Compound  System  Method  Remark  Quadrupole coupling C_Q of ¹¹⁵In [MHz]
non-crystalline InGaZnO$_{4}$ formed by cooling at 3 kelvin per picosecond  In atom (bonded to 6 O; 3.63 Å from the defect) at an O vacancy holding two H (charge 0; as two H on metals; the missing O was bonded to 1 In, 1 Ga and 2 Zn; nearest metals Ga at 1.9 Å, Zn at 2.2 Å, In at 2.4 Å, Zn at 2.5 Å and Ga at 3.5 Å)  HSE06 on r²SCAN geometries  such values missed their lab check, which had only other elements; a learned potential made the glass  -161